1. a-Ta2O5, reaction Ta-O + HF → Ta-F + H-O of one molecule with one Ta-O bond, molecular precursor state for attack at Ta bonded to 5 O, leaving O bonded to 3 Ta at 100° and 141° to the target bond, a single 2.01 Å bond selected for low TS energy: r2SCAN+rVV10 (remark: a learned potential made the glass) Bader charge on the attacked Ta atom 2.97 e, Bader charge q(O) of the leaving atom -1.25 e, net Bader charge on the reacting molecule's F -0.80 e, net Bader charge on the transferring H 0.75 e